Simulation summary

Compound; System; Theory; Remark; Result
thermal ALD of Mo5Si3 on Si-terminated Mo5Si3(110) from MoF6, then Si2Cl6, then H2; doses: 10 Pa for 2 s then 100 Pa for 10 s then 100 Pa for 10 s, with 5 s purges; a mean-field microkinetic model on RPBE//rev-vdW-DF2 (worse than guessing on published processes); "this model missed its lab check; saturation is unsure, as dense layers rebuild the surface; no growth of Mo5Si3; that may be false, as this functional puts deposition too far uphill"; "net Mo GPC at 100 °C 0.00 atoms/nm²; net Si GPC at 100 °C 0.00 atoms/nm²; net Mo GPC at 300 °C 0.00 atoms/nm²; net Si GPC at 300 °C 0.00 atoms/nm²; net Mo GPC at 400 °C -0.085 atoms/nm²; net Si GPC at 400 °C -0.051 atoms/nm²"
thermal ALD of MoSi2 on Mo/Si-terminated tetragonal MoSi2(110) from MoF5, then SiH2I2; doses: 10 Pa for 2 s then 100 Pa for 10 s, with 5 s purges; a mean-field microkinetic model on r2SCAN+rVV10//rev-vdW-DF2 (worse than guessing on published processes); "this model missed its lab check; growth from the precursor alone may be false; some by-products' volatility is assumed; self-limited growth; the outcome rests on a by-product's vapour pressure, which is very unsure"; "net Mo GPC at 200 °C 4.7 atoms/nm²; net Si GPC at 200 °C 9.4 atoms/nm²"
Mo thermal ALD on Mo(110) with MoOCl3 as the precursor and Zn(C2H5)2 as the co-reactant; doses: 10 Pa for 2 s then 100 Pa for 10 s, with 5 s purges; a mean-field microkinetic model on optB88-vdW//rev-vdW-DF2 (worse than guessing on published processes); "this model missed its lab check; no growth of Mo, with solid C favoured; that may be false, as this functional puts deposition too far uphill; the outcome rests on a by-product's vapour pressure, which is very unsure"; net Mo GPC at 100 °C 0.0095 atoms/nm²
thermal MoI4–N2H4 ALD cycle for Mo2N on the Mo/N-terminated (001) face of β-Mo2N; doses: 10 Pa for 2 s then 100 Pa for 10 s, with 5 s purges; a mean-field microkinetic model on optB88-vdW//rev-vdW-DF2 (worse than guessing on published processes); "this model missed its lab check; the model lacks some of a nitride's states, so a lack of growth may be false; growth from the precursor alone may be false; saturation is unsure, as dense layers rebuild the surface; self-limited growth, off the film's composition; the amount may depend on the film's assumed reach"; "net Mo GPC at 400 °C 29 atoms/nm²; net N GPC at 400 °C 29 atoms/nm²"